PET-MAD-S 1.6 (machine-learned potential) gives CGe$_{2}$Si$_{3}$ (100) (space group Imm2) (7.2 Å thick film) a γ$_{surf}$ of 1.2 J m-2.